Relaxed structures from a DFT study of Zn substituting for Sc at the Σ5 (310)[001] symmetric tilt grain boundary in L12 Al3Sc

They can include metastable forms and reference structures, such as a clean host or a free molecule. Learned potentials proposed many of the starting structures, and made any amorphous part.

A periodic cell (Al132Sc43Zn), relaxed in r2SCAN with the first 24 atoms held:
176
Lattice="8.1732 0 0 4.0866 12.923 0 0 0 29.1493" pbc="T T T"
Al 3.065 8.679 0.652
Al 7.152 8.679 0.652
Al 3.065 2.18 0.864
Al 7.152 2.18 0.864
Al 1.022 0.281 1.239
Al 5.108 0.281 1.239
Al 5.108 6.674 1.205
Al 9.195 6.674 1.205
Al 3.065 4.714 1.862
Al 7.152 4.714 1.862
Sc 7.152 11.267 1.947
Sc 11.238 11.267 1.947
Al 3.065 8.885 27.265
Al 7.152 8.885 27.265
Al 3.065 2.257 27.366
Al 7.152 2.257 27.366
Sc 5.108 10.694 28.375
Sc 9.195 10.694 28.375
Al 7.152 12.734 28.604
Al 11.238 12.734 28.604
Sc 5.108 3.984 28.725
Sc 9.195 3.984 28.725
Al 3.065 6.12 28.768
Al 7.152 6.12 28.768
Al 5.108 9.308 2.433
Al 9.195 9.307 2.433
Al 1.022 2.915 2.505
Al 5.109 2.914 2.505
Sc 3.065 7.349 3.218
Sc 7.152 7.349 3.218
Al 3.066 0.914 3.257
Al 7.152 0.914 3.257
Al 5.107 5.42 3.856
Al 9.195 5.42 3.856
Al 5.107 11.899 3.852
Al 9.194 11.898 3.852
Sc 3.066 3.505 4.539
Sc 7.151 3.507 4.54
Al 7.15 9.937 4.488
Al 11.237 9.937 4.492
Al 5.107 8 5.149
Al 9.196 8 5.149
Al 1.022 1.55 5.155
Al 5.107 1.55 5.156
Al 3.063 6.065 5.819
Al 7.15 6.065 5.816
Sc 7.151 12.525 5.791
Sc 11.237 12.527 5.79
Al 5.107 10.578 6.439
Al 9.194 10.578 6.439
Al 5.106 4.132 6.472
Al 9.196 4.132 6.472
Al 3.064 2.18 7.115
Al 7.15 2.18 7.111
Sc 3.063 8.634 7.119
Sc 7.15 8.635 7.104
Al 1.022 0.239 7.737
Al 5.104 0.24 7.737
Al 5.11 6.697 7.754
Al 9.19 6.697 7.754
Sc 3.062 4.759 8.428
Sc 7.149 4.752 8.416
Al 7.149 11.215 8.375
Al 11.237 11.22 8.374
Al 5.11 9.267 9.047
Al 9.188 9.266 9.046
Al 1.02 2.816 9.071
Al 5.104 2.816 9.071
Sc 3.062 0.856 9.681
Sc 7.149 0.866 9.671
Al 7.149 7.322 9.746
Al 3.063 7.321 9.754
Al 5.101 11.862 10.312
Al 9.198 11.861 10.312
Al 5.111 5.428 10.373
Al 9.186 5.428 10.373
Sc 7.149 9.928 10.938
Sc 11.236 9.906 10.927
Al 3.063 3.4 11.014
Al 7.15 3.413 11.014
Al 1.016 1.476 11.66
Al 5.111 1.475 11.661
Al 5.15 8.001 11.711
Al 9.148 8.001 11.71
Al 7.149 12.434 12.341
Al 11.236 12.476 12.299
Sc 3.063 5.996 12.394
Sc 7.15 5.992 12.429
Al 5.102 3.985 12.677
Al 9.198 3.984 12.677
Al 5.074 10.612 12.821
Al 9.226 10.611 12.819
Zn 3.066 8.715 13.561
Sc 3.064 2.165 13.806
Sc 7.149 2.218 13.801
Al 0.987 0.137 14.056
Al 5.14 0.134 14.056
Al 5.087 6.872 14.214
Al 9.216 6.873 14.215
Sc 7.15 8.985 14.18
Al 5.127 4.276 15.199
Al 9.18 4.277 15.199
Al 5.024 10.681 15.437
Al 9.274 10.68 15.436
Al 3.064 6.196 15.767
Al 7.151 6.229 15.754
Al 7.152 12.643 15.837
Al 11.238 12.663 15.867
Sc 1.028 1.69 16.515
Sc 5.101 1.69 16.514
Al 5.193 8.217 16.474
Al 9.111 8.219 16.474
Al 3.064 3.633 16.995
Al 7.151 3.629 17.017
Al 7.151 10.084 17.07
Al 11.236 10.075 17.136
Sc 5.099 5.592 17.773
Sc 9.203 5.593 17.773
Al 5.116 12.045 17.823
Al 9.185 12.045 17.823
Al 7.151 1.046 18.425
Al 3.065 1.05 18.431
Al 3.065 7.525 18.401
Al 7.151 7.519 18.421
Al 1.021 3.002 19.058
Al 5.11 3.002 19.058
Sc 5.103 9.441 19.103
Sc 9.198 9.44 19.104
Al 3.064 4.929 19.715
Al 7.151 4.94 19.713
Al 7.15 11.386 19.734
Al 11.237 11.397 19.722
Sc 1.021 0.411 20.369
Sc 5.11 0.411 20.369
Al 5.108 6.866 20.381
Al 9.195 6.865 20.381
Al 3.064 2.351 21.01
Al 7.151 2.353 21.009
Al 3.065 8.804 21.041
Al 7.151 8.794 21.033
Sc 5.108 4.29 21.677
Sc 9.195 4.29 21.677
Al 5.109 10.742 21.68
Al 9.194 10.743 21.68
Al 3.065 6.222 22.311
Al 7.151 6.223 22.311
Al 7.152 12.675 22.309
Al 11.238 12.677 22.309
Al 1.023 1.699 22.945
Al 5.106 1.7 22.945
Sc 5.109 8.156 22.988
Sc 9.195 8.156 22.989
Al 3.065 3.647 23.617
Al 7.152 3.647 23.616
Al 7.152 10.095 23.637
Al 11.239 10.093 23.639
Sc 5.108 12.045 24.249
Sc 9.196 12.045 24.249
Al 5.108 5.579 24.312
Al 9.193 5.579 24.312
Al 3.066 1.036 24.877
Al 7.152 1.036 24.877
Al 3.066 7.47 24.934
Al 7.153 7.472 24.933
Sc 1.022 2.977 25.486
Sc 5.108 2.977 25.487
Al 5.108 9.493 25.587
Al 9.195 9.493 25.587
Al 7.151 11.407 26.225
Al 11.237 11.408 26.225
Al 3.066 4.868 26.337
Al 7.152 4.868 26.337
Al 1.022 0.451 26.896
Al 5.108 0.451 26.896
Sc 5.108 6.903 26.938
Sc 9.194 6.903 26.938

A periodic cell (Al132Sc43Zn), relaxed in r2SCAN with the first 24 atoms held:
176
Lattice="8.1732 0 0 4.0866 12.923 0 0 0 29.1493" pbc="T T T"
Al 3.065 8.679 0.652
Al 7.152 8.679 0.652
Al 3.065 2.18 0.864
Al 7.152 2.18 0.864
Al 1.022 0.281 1.239
Al 5.108 0.281 1.239
Al 5.108 6.674 1.205
Al 9.195 6.674 1.205
Al 3.065 4.714 1.862
Al 7.152 4.714 1.862
Sc 7.152 11.267 1.947
Sc 11.238 11.267 1.947
Al 3.065 8.885 27.265
Al 7.152 8.885 27.265
Al 3.065 2.257 27.366
Al 7.152 2.257 27.366
Sc 5.108 10.694 28.375
Sc 9.195 10.694 28.375
Al 7.152 12.734 28.604
Al 11.238 12.734 28.604
Sc 5.108 3.984 28.725
Sc 9.195 3.984 28.725
Al 3.065 6.12 28.768
Al 7.152 6.12 28.768
Al 5.108 9.313 2.433
Al 9.195 9.313 2.434
Al 1.022 2.92 2.506
Al 5.109 2.92 2.506
Sc 3.065 7.359 3.218
Sc 7.152 7.359 3.218
Al 3.065 0.923 3.258
Al 7.152 0.923 3.258
Al 5.108 5.431 3.855
Al 9.194 5.431 3.854
Al 5.107 11.911 3.853
Al 9.194 11.91 3.854
Sc 3.066 3.521 4.541
Sc 7.151 3.521 4.541
Al 7.151 9.952 4.491
Al 11.237 9.952 4.491
Al 5.108 8.018 5.149
Al 1.022 1.568 5.158
Al 5.108 1.569 5.159
Al 9.194 8.018 5.15
Al 3.064 6.084 5.819
Al 7.15 6.084 5.818
Sc 7.15 12.548 5.794
Sc 11.237 12.549 5.793
Al 5.107 10.601 6.439
Al 9.194 10.602 6.439
Al 5.108 4.155 6.476
Al 9.194 4.154 6.476
Al 3.064 2.208 7.117
Al 7.15 2.208 7.117
Sc 3.063 8.66 7.11
Sc 7.15 8.66 7.11
Al 1.02 0.274 7.741
Al 5.107 0.273 7.741
Al 5.106 6.725 7.748
Al 9.193 6.725 7.748
Sc 3.063 4.788 8.43
Sc 7.149 4.789 8.43
Al 7.147 11.249 8.373
Al 11.239 11.249 8.373
Al 5.107 9.297 9.046
Al 9.192 9.297 9.049
Al 5.106 2.847 9.077
Al 1.019 2.851 9.075
Sc 3.06 0.897 9.685
Sc 7.152 0.897 9.685
Al 3.065 7.364 9.745
Al 7.148 7.364 9.745
Al 5.106 11.902 10.312
Al 9.193 11.905 10.312
Al 5.105 5.465 10.371
Al 9.192 5.469 10.367
Sc 7.153 9.963 10.916
Sc 11.233 9.963 10.916
Al 3.063 3.441 11.028
Al 7.15 3.441 11.028
Al 1.02 1.523 11.673
Al 5.107 1.521 11.671
Al 5.106 8.063 11.768
Al 9.193 8.067 11.762
Al 7.154 12.485 12.325
Al 11.232 12.485 12.324
Sc 3.063 6.031 12.364
Sc 7.15 6.029 12.366
Al 5.106 4.04 12.71
Al 9.194 4.042 12.701
Al 5.106 10.645 12.781
Al 9.194 10.677 12.81
Sc 3.046 2.232 13.828
Sc 7.167 2.233 13.83
Al 1.019 0.156 14.041
Al 5.107 0.197 14.061
Sc 3.063 8.928 14.143
Sc 7.152 8.93 14.145
Al 5.108 6.77 14.211
Al 9.195 6.821 14.18
Al 9.193 4.264 15.227
Al 5.109 4.212 15.252
Al 5.106 10.754 15.426
Al 9.195 10.741 15.456
Al 3.053 6.245 15.789
Al 7.165 6.249 15.791
Al 7.107 12.678 15.848
Al 11.285 12.684 15.852
Zn 1.021 1.761 16.168
Al 5.111 8.219 16.436
Al 9.194 8.204 16.434
Sc 5.107 1.656 16.526
Al 3.014 3.556 16.996
Al 7.201 3.558 16.996
Al 7.143 10.016 17.068
Al 11.246 10.015 17.067
Sc 5.108 5.557 17.792
Sc 9.196 5.584 17.801
Al 9.196 12.03 17.825
Al 5.109 12.069 17.798
Al 3.009 1.028 18.378
Al 7.21 1.03 18.378
Al 3.067 7.495 18.416
Al 7.153 7.495 18.418
Al 1.022 2.937 18.989
Al 5.11 2.953 19.046
Sc 5.109 9.401 19.11
Sc 9.196 9.429 19.094
Al 3.055 4.896 19.708
Al 7.162 4.896 19.708
Al 7.142 11.369 19.712
Al 11.248 11.37 19.712
Sc 1.024 0.368 20.388
Sc 5.109 0.373 20.368
Al 5.109 6.838 20.384
Al 9.196 6.842 20.383
Al 3.055 2.318 20.992
Al 7.162 2.318 20.993
Al 3.065 8.775 21.039
Al 7.154 8.775 21.04
Sc 5.108 4.251 21.647
Sc 9.196 4.267 21.679
Al 5.11 10.714 21.677
Al 9.195 10.715 21.678
Al 3.068 6.199 22.309
Al 7.149 6.198 22.308
Al 7.156 12.651 22.303
Al 11.236 12.651 22.302
Al 1.022 1.683 22.939
Al 5.11 1.679 22.941
Sc 5.109 8.139 22.994
Sc 9.196 8.131 22.995
Al 3.069 3.626 23.609
Al 7.149 3.626 23.609
Al 7.155 10.074 23.638
Al 11.239 10.075 23.638
Sc 5.109 12.031 24.24
Sc 9.196 12.03 24.244
Al 5.108 5.559 24.307
Al 9.195 5.563 24.313
Al 3.067 1.024 24.874
Al 7.152 1.024 24.874
Al 3.067 7.456 24.935
Al 7.153 7.457 24.935
Sc 1.022 2.965 25.48
Sc 5.109 2.965 25.488
Al 5.108 9.484 25.586
Al 9.195 9.483 25.588
Al 7.151 11.401 26.224
Al 11.239 11.401 26.224
Al 3.065 4.859 26.338
Al 7.153 4.86 26.337
Al 1.022 0.444 26.893
Al 5.109 0.445 26.895
Sc 5.108 6.897 26.939
Sc 9.194 6.897 26.938

A periodic cell (Al132Sc43Zn), relaxed in r2SCAN with the first 24 atoms held:
176
Lattice="8.1732 0 0 4.0866 12.923 0 0 0 29.1493" pbc="T T T"
Al 3.065 8.679 0.652
Al 7.152 8.679 0.652
Al 3.065 2.18 0.864
Al 7.152 2.18 0.864
Al 1.022 0.281 1.239
Al 5.108 0.281 1.239
Al 5.108 6.674 1.205
Al 9.195 6.674 1.205
Al 3.065 4.714 1.862
Al 7.152 4.714 1.862
Sc 7.152 11.267 1.947
Sc 11.238 11.267 1.947
Al 3.065 8.885 27.265
Al 7.152 8.885 27.265
Al 3.065 2.257 27.366
Al 7.152 2.257 27.366
Sc 5.108 10.694 28.375
Sc 9.195 10.694 28.375
Al 7.152 12.734 28.604
Al 11.238 12.734 28.604
Sc 5.108 3.984 28.725
Sc 9.195 3.984 28.725
Al 3.065 6.12 28.768
Al 7.152 6.12 28.768
Al 5.108 9.316 2.431
Al 9.195 9.316 2.432
Al 1.023 2.922 2.505
Al 5.109 2.923 2.505
Sc 3.065 7.365 3.216
Sc 7.152 7.365 3.211
Al 3.065 0.929 3.257
Al 7.152 0.928 3.256
Al 9.194 11.918 3.85
Al 5.109 5.438 3.852
Al 9.193 5.438 3.852
Al 5.107 11.917 3.85
Sc 3.065 3.528 4.544
Sc 7.152 3.529 4.542
Al 7.15 9.96 4.489
Al 11.237 9.963 4.485
Al 5.111 8.028 5.144
Al 9.191 8.027 5.144
Al 1.019 1.577 5.156
Al 5.111 1.577 5.157
Al 3.064 6.098 5.809
Al 7.151 6.095 5.813
Sc 7.15 12.563 5.788
Sc 11.237 12.555 5.787
Al 5.109 10.617 6.435
Al 9.192 10.617 6.434
Al 5.113 4.163 6.472
Al 9.189 4.164 6.472
Al 3.064 2.215 7.117
Al 7.149 2.219 7.118
Sc 3.063 8.683 7.088
Sc 7.15 8.67 7.119
Al 1.014 0.294 7.74
Al 5.112 0.293 7.74
Al 5.105 6.735 7.74
Al 9.194 6.735 7.741
Sc 3.063 4.796 8.389
Sc 7.149 4.798 8.43
Al 7.149 11.272 8.361
Al 11.237 11.273 8.375
Al 5.103 9.317 9.035
Al 9.195 9.317 9.036
Al 1.025 2.873 9.08
Al 5.1 2.873 9.081
Sc 3.062 0.906 9.681
Sc 7.149 0.943 9.703
Al 3.062 7.379 9.681
Al 7.15 7.371 9.74
Al 5.097 11.931 10.314
Al 9.201 11.931 10.315
Al 5.054 5.5 10.39
Al 9.242 5.499 10.391
Sc 7.15 10.006 10.881
Sc 11.236 9.965 10.905
Al 3.061 3.508 11.022
Al 7.147 3.479 11.073
Al 1.034 1.569 11.678
Al 5.092 1.57 11.677
Al 5.175 8.102 11.743
Al 9.126 8.099 11.743
Zn 3.067 6.604 12.222
Al 7.15 12.504 12.322
Al 11.236 12.486 12.326
Sc 7.149 6.029 12.354
Al 4.994 4.161 12.722
Al 9.301 4.158 12.722
Al 5.114 10.663 12.791
Al 9.187 10.664 12.792
Sc 3.062 2.198 13.834
Sc 7.15 2.228 13.814
Al 1.016 0.176 14.042
Al 5.108 0.176 14.041
Al 5.004 6.683 14.102
Al 9.299 6.681 14.1
Sc 7.151 8.814 14.11
Sc 3.063 8.88 14.127
Al 5.082 4.207 15.27
Al 9.223 4.206 15.27
Al 5.112 10.679 15.429
Al 9.185 10.68 15.43
Al 7.153 6.234 15.758
Al 7.152 12.629 15.824
Al 11.238 12.623 15.826
Al 3.065 6.228 15.872
Al 5.116 8.136 16.398
Al 9.188 8.135 16.397
Sc 1.018 1.637 16.538
Sc 5.113 1.637 16.537
Al 7.152 3.605 16.985
Al 3.065 3.578 17.051
Al 7.15 9.971 17.064
Al 11.237 9.963 17.057
Sc 5.117 5.537 17.826
Sc 9.187 5.536 17.826
Al 5.107 11.975 17.816
Al 9.196 11.975 17.816
Al 3.066 0.99 18.433
Al 7.153 0.993 18.431
Al 3.065 7.464 18.427
Al 7.152 7.463 18.426
Al 1.021 2.947 19.081
Al 5.111 2.947 19.08
Sc 5.108 9.385 19.099
Sc 9.194 9.385 19.099
Al 3.065 4.886 19.741
Al 7.152 4.887 19.74
Al 7.151 11.335 19.722
Al 11.237 11.333 19.723
Sc 1.022 0.354 20.363
Sc 5.111 0.354 20.362
Al 5.109 6.826 20.395
Al 9.196 6.826 20.395
Al 3.065 2.303 21.018
Al 7.152 2.304 21.019
Al 3.065 8.761 21.042
Al 7.152 8.756 21.039
Sc 5.11 4.251 21.691
Sc 9.194 4.25 21.691
Al 5.11 10.7 21.679
Al 9.194 10.7 21.679
Al 3.066 6.187 22.325
Al 7.152 6.188 22.326
Al 7.152 12.636 22.307
Al 11.239 12.635 22.307
Al 1.022 1.662 22.947
Al 5.109 1.662 22.947
Sc 5.109 8.126 22.997
Sc 9.196 8.126 22.997
Al 3.066 3.616 23.622
Al 7.152 3.616 23.623
Al 7.153 10.065 23.641
Al 11.239 10.066 23.64
Sc 5.109 12.018 24.248
Sc 9.195 12.018 24.248
Al 5.109 5.554 24.321
Al 9.194 5.554 24.32
Al 3.066 1.013 24.879
Al 7.152 1.013 24.879
Al 3.067 7.45 24.94
Al 7.153 7.45 24.94
Sc 1.022 2.956 25.486
Sc 5.109 2.956 25.486
Al 5.108 9.477 25.589
Al 9.195 9.478 25.589
Al 7.151 11.397 26.226
Al 11.238 11.397 26.226
Al 3.066 4.854 26.342
Al 7.152 4.855 26.341
Al 1.021 0.44 26.896
Al 5.108 0.441 26.896
Sc 5.108 6.895 26.942
Sc 9.195 6.895 26.942

A periodic cell (Al132Sc43Zn), relaxed in r2SCAN with the first 24 atoms held:
176
Lattice="8.1732 0 0 4.0866 12.923 0 0 0 29.1493" pbc="T T T"
Al 3.065 8.679 0.652
Al 7.152 8.679 0.652
Al 3.065 2.18 0.864
Al 7.152 2.18 0.864
Al 1.022 0.281 1.239
Al 5.108 0.281 1.239
Al 5.108 6.674 1.205
Al 9.195 6.674 1.205
Al 3.065 4.714 1.862
Al 7.152 4.714 1.862
Sc 7.152 11.267 1.947
Sc 11.238 11.267 1.947
Al 3.065 8.885 27.265
Al 7.152 8.885 27.265
Al 3.065 2.257 27.366
Al 7.152 2.257 27.366
Sc 5.108 10.694 28.375
Sc 9.195 10.694 28.375
Al 7.152 12.734 28.604
Al 11.238 12.734 28.604
Sc 5.108 3.984 28.725
Sc 9.195 3.984 28.725
Al 3.065 6.12 28.768
Al 7.152 6.12 28.768
Al 5.108 9.304 2.434
Al 9.195 9.304 2.433
Al 1.023 2.914 2.5
Al 5.108 2.913 2.5
Al 7.152 0.909 3.25
Sc 3.065 7.343 3.221
Sc 7.152 7.344 3.221
Al 3.066 0.911 3.251
Al 5.108 11.889 3.847
Al 9.194 11.889 3.847
Al 5.109 5.416 3.853
Al 9.195 5.416 3.853
Sc 3.066 3.505 4.533
Sc 7.153 3.503 4.528
Al 7.151 9.927 4.488
Al 11.239 9.926 4.487
Al 1.021 1.546 5.141
Al 5.11 1.546 5.142
Al 5.109 7.989 5.155
Al 9.195 7.989 5.154
Al 3.065 6.055 5.822
Al 7.151 6.053 5.827
Sc 7.151 12.518 5.779
Sc 11.238 12.515 5.777
Al 5.108 10.558 6.427
Al 9.196 10.559 6.428
Al 5.112 4.126 6.471
Al 9.191 4.126 6.471
Al 3.065 2.18 7.087
Al 7.152 2.178 7.092
Sc 3.064 8.608 7.122
Sc 7.152 8.614 7.117
Al 1.016 0.227 7.705
Al 5.113 0.227 7.706
Al 5.112 6.681 7.775
Al 9.19 6.68 7.776
Al 7.151 11.192 8.348
Sc 7.15 4.743 8.447
Sc 3.064 4.753 8.418
Al 11.237 11.194 8.356
Al 1.019 2.8 9.043
Al 5.108 2.799 9.043
Al 5.105 9.239 9.05
Al 9.196 9.239 9.05
Sc 3.063 0.833 9.605
Sc 7.151 0.833 9.634
Al 3.064 7.302 9.789
Al 7.152 7.292 9.798
Al 5.108 11.847 10.269
Al 9.192 11.847 10.27
Al 5.101 5.396 10.424
Al 9.199 5.396 10.423
Sc 7.15 9.909 10.893
Sc 11.237 9.936 10.919
Al 3.064 3.343 10.979
Al 7.151 3.362 11.017
Al 1.033 1.444 11.576
Al 5.097 1.444 11.576
Al 5.116 8.012 11.777
Al 9.186 8.012 11.775
Al 7.15 12.457 12.223
Sc 3.064 5.944 12.449
Al 11.237 12.44 12.367
Sc 7.151 5.864 12.533
Al 5.017 3.844 12.723
Al 9.284 3.843 12.723
Al 5.137 10.67 12.772
Al 9.163 10.67 12.771
Sc 7.151 2.175 13.736
Al 1.152 0.299 13.989
Al 4.976 0.299 13.989
Al 5.101 6.919 14.219
Al 9.203 6.921 14.217
Sc 3.064 9.028 14.159
Sc 7.15 9.006 14.163
Zn 3.067 3.257 14.574
Al 5.436 4.412 15.173
Al 8.876 4.413 15.173
Al 5.112 10.82 15.424
Al 9.19 10.817 15.425
Al 11.241 12.744 15.711
Al 3.066 6.258 15.763
Al 7.154 6.478 15.83
Al 7.154 12.662 15.854
Sc 1.069 1.783 16.468
Sc 5.066 1.784 16.466
Al 5.083 8.296 16.454
Al 9.226 8.295 16.454
Al 7.154 3.641 17.141
Al 7.151 10.066 17.081
Al 11.238 10.097 17.082
Al 3.067 3.721 17.165
Sc 5.119 5.631 17.803
Sc 9.187 5.632 17.804
Al 5.09 12.078 17.808
Al 9.216 12.079 17.807
Al 3.067 1.071 18.412
Al 7.153 1.078 18.385
Al 3.067 7.561 18.43
Al 7.153 7.554 18.467
Al 1.033 3.025 19.074
Al 5.102 3.025 19.074
Sc 5.109 9.466 19.122
Sc 9.195 9.465 19.122
Al 3.066 4.976 19.75
Al 7.152 4.957 19.742
Al 7.151 11.414 19.714
Al 11.238 11.415 19.715
Sc 1.022 0.423 20.355
Sc 5.111 0.424 20.356
Al 5.109 6.889 20.401
Al 9.197 6.889 20.402
Al 3.066 2.368 21.011
Al 7.152 2.365 21.004
Al 3.066 8.817 21.05
Al 7.152 8.82 21.057
Sc 5.111 4.305 21.695
Sc 9.194 4.305 21.695
Al 5.111 10.76 21.686
Al 9.193 10.761 21.685
Al 3.066 6.239 22.331
Al 7.152 6.241 22.329
Al 7.153 12.69 22.306
Al 11.239 12.69 22.304
Al 1.021 1.708 22.945
Al 5.109 1.708 22.945
Sc 5.108 8.17 23.002
Sc 9.197 8.17 23.002
Al 3.066 3.654 23.624
Al 7.152 3.655 23.625
Al 7.153 10.107 23.644
Al 11.24 10.107 23.642
Al 5.109 5.588 24.324
Al 9.195 5.588 24.324
Sc 5.109 12.054 24.25
Sc 9.196 12.054 24.251
Al 3.066 1.043 24.875
Al 7.153 1.044 24.876
Al 3.067 7.478 24.942
Al 7.154 7.476 24.942
Sc 1.022 2.981 25.49
Sc 5.108 2.981 25.491
Al 5.108 9.502 25.593
Al 9.195 9.501 25.593
Al 7.151 11.413 26.227
Al 11.238 11.413 26.226
Al 3.066 4.872 26.342
Al 7.152 4.872 26.342
Al 1.022 0.454 26.898
Al 5.108 0.454 26.898
Sc 5.108 6.909 26.946
Sc 9.195 6.91 26.946

A periodic cell (Al132Sc43Zn), relaxed in r2SCAN with the first 24 atoms held:
176
Lattice="8.1732 0 0 4.0866 12.923 0 0 0 29.1493" pbc="T T T"
Al 3.065 8.679 0.652
Al 7.152 8.679 0.652
Al 3.065 2.18 0.864
Al 7.152 2.18 0.864
Al 1.022 0.281 1.239
Al 5.108 0.281 1.239
Al 5.108 6.674 1.205
Al 9.195 6.674 1.205
Al 3.065 4.714 1.862
Al 7.152 4.714 1.862
Sc 7.152 11.267 1.947
Sc 11.238 11.267 1.947
Al 3.065 8.885 27.265
Al 7.152 8.885 27.265
Al 3.065 2.257 27.366
Al 7.152 2.257 27.366
Sc 5.108 10.694 28.375
Sc 9.195 10.694 28.375
Al 7.152 12.734 28.604
Al 11.238 12.734 28.604
Sc 5.108 3.984 28.725
Sc 9.195 3.984 28.725
Al 3.065 6.12 28.768
Al 7.152 6.12 28.768
Al 5.109 9.315 2.434
Al 9.194 9.315 2.435
Al 1.022 2.923 2.504
Al 5.108 2.924 2.504
Sc 3.065 7.366 3.224
Sc 7.152 7.364 3.224
Al 3.065 0.921 3.262
Al 7.152 0.925 3.256
Al 5.11 5.436 3.855
Al 9.193 5.436 3.854
Al 5.109 11.909 3.857
Al 9.192 11.909 3.857
Sc 3.065 3.53 4.536
Sc 7.152 3.521 4.535
Al 7.15 9.954 4.496
Al 11.238 9.959 4.496
Al 1.024 1.568 5.157
Al 5.105 1.569 5.158
Al 5.111 8.024 5.157
Al 9.191 8.025 5.157
Al 3.064 6.088 5.823
Al 7.15 6.092 5.822
Sc 7.15 12.537 5.815
Sc 11.237 12.553 5.785
Al 5.108 4.163 6.472
Al 9.193 4.163 6.472
Al 5.095 10.6 6.455
Al 9.205 10.601 6.456
Al 3.064 2.209 7.104
Al 7.15 2.213 7.104
Sc 3.063 8.657 7.095
Sc 7.149 8.668 7.124
Al 1.013 0.269 7.737
Al 5.113 0.269 7.737
Al 5.1 6.744 7.761
Al 9.2 6.744 7.761
Sc 3.063 4.79 8.421
Sc 7.149 4.814 8.435
Al 7.148 11.248 8.383
Al 11.235 11.218 8.445
Al 1.022 2.856 9.06
Al 5.104 2.855 9.062
Al 5.037 9.318 9.116
Al 9.26 9.318 9.116
Sc 3.062 0.901 9.665
Sc 7.148 0.918 9.65
Al 3.063 7.415 9.78
Al 7.149 7.383 9.753
Al 5.062 11.875 10.302
Al 9.233 11.875 10.303
Al 5.094 5.479 10.369
Al 9.202 5.479 10.37
Sc 7.148 9.972 10.897
Al 3.062 3.444 11.003
Al 7.149 3.438 11.009
Zn 11.241 9.753 11.313
Al 1.012 1.514 11.629
Al 5.114 1.514 11.629
Al 5.124 8.058 11.761
Al 9.176 8.059 11.76
Al 11.235 12.485 12.237
Al 7.15 12.476 12.292
Sc 3.063 6.001 12.385
Sc 7.149 5.992 12.368
Al 5.101 4.023 12.681
Al 9.197 4.024 12.68
Al 5.114 10.656 12.758
Al 9.185 10.656 12.757
Sc 3.062 2.184 13.752
Sc 7.15 2.242 13.8
Al 0.987 0.165 14.002
Al 5.14 0.165 14.003
Sc 7.151 8.927 14.115
Al 5.106 6.798 14.183
Al 9.197 6.797 14.184
Sc 3.064 8.915 14.152
Al 5.106 4.241 15.216
Al 9.202 4.24 15.216
Al 5.097 10.725 15.42
Al 9.203 10.724 15.419
Al 3.066 6.242 15.773
Al 7.152 6.241 15.777
Al 7.153 12.617 15.777
Al 11.239 12.63 15.83
Al 5.113 8.201 16.429
Al 9.194 8.2 16.429
Sc 1.027 1.647 16.501
Sc 5.105 1.647 16.5
Al 3.066 3.604 16.999
Al 7.153 3.602 16.992
Al 7.151 9.993 17.064
Al 11.237 9.997 17.072
Sc 5.11 5.557 17.787
Sc 9.195 5.557 17.787
Al 5.114 11.993 17.815
Al 9.189 11.993 17.814
Al 3.066 1.008 18.411
Al 7.153 1.008 18.412
Al 3.065 7.485 18.42
Al 7.152 7.485 18.422
Al 1.021 2.964 19.053
Al 5.112 2.963 19.053
Sc 5.108 9.398 19.106
Sc 9.194 9.398 19.105
Al 3.065 4.899 19.715
Al 7.151 4.9 19.718
Al 7.151 11.348 19.721
Al 11.238 11.35 19.718
Sc 1.024 0.37 20.354
Sc 5.109 0.37 20.354
Al 5.11 6.833 20.384
Al 9.195 6.834 20.384
Al 3.065 2.318 21.001
Al 7.151 2.317 21.002
Al 3.065 8.765 21.039
Al 7.152 8.765 21.04
Sc 5.109 4.26 21.675
Sc 9.196 4.259 21.676
Al 5.108 10.712 21.679
Al 9.195 10.712 21.679
Al 3.065 6.196 22.314
Al 7.152 6.195 22.314
Al 7.152 12.648 22.302
Al 11.239 12.648 22.3
Al 1.022 1.672 22.938
Al 5.108 1.673 22.938
Sc 5.109 8.132 22.992
Sc 9.196 8.132 22.992
Al 3.066 3.624 23.613
Al 7.152 3.624 23.613
Al 7.153 10.072 23.638
Al 11.239 10.072 23.638
Sc 5.109 12.026 24.246
Sc 9.196 12.026 24.246
Al 5.108 5.559 24.314
Al 9.195 5.559 24.314
Al 3.066 1.02 24.874
Al 7.152 1.021 24.874
Al 3.067 7.455 24.936
Al 7.153 7.455 24.937
Sc 1.022 2.961 25.482
Sc 5.109 2.961 25.482
Al 5.108 9.482 25.587
Al 9.195 9.482 25.587
Al 7.151 11.4 26.224
Al 11.238 11.4 26.224
Al 3.066 4.858 26.338
Al 7.152 4.858 26.338
Al 1.022 0.444 26.895
Al 5.109 0.444 26.894
Sc 5.108 6.896 26.94
Sc 9.195 6.897 26.94
